Computed values

Formula	Space group	Method	Remark	Result
Ba2HoReO6	No. 225	r2SCAN	With all its spins parallel, the crystal lies 7.6 meV per spin above this order in r2SCAN, which is far more than in the model. So its spins don't follow the model, and none of these values can be relied on	Curie Weiss temperature without 4f moments 66 K
Pr2Co2SiC	No. 71	r2SCAN	The state that began with all its spins parallel has moments of quite other sizes, and lies 18 meV per spin above this order in r2SCAN, which is far less than in the model. So its spins don't follow the model, and none of these values can be relied on	Curie Weiss temperature without 4f moments -75 K
TbCoGe	Pnma	r2SCAN	-	Curie Weiss temperature without 4f moments -158 K
HoCo3B2	No. 191	r2SCAN	The state that began with all its spins parallel has moments of quite other sizes, and lies 16 meV per spin above this order in r2SCAN, which is far less than in the model. So its spins don't follow the model, and none of these values can be relied on	Curie Weiss temperature without 4f moments 39 K
pyrochlore Nd2Tc2O7	-	r2SCAN	-	Curie Weiss temperature without 4f moments -273 K
double perovskite Ba2DyReO6	-	r2SCAN	With all its spins parallel, the crystal lies 9.5 meV per spin above this order in r2SCAN, which is far more than in the model. So its spins don't follow the model, and none of these values can be relied on	Curie Weiss temperature without 4f moments 58 K
Tb2Co2Al	No. 71	r2SCAN	-	Curie Weiss temperature without 4f moments 441 K; fastest magnon speed 36 km/s
Ba2TmReO6	No. 225	r2SCAN	-	Curie Weiss temperature without 4f moments 160 K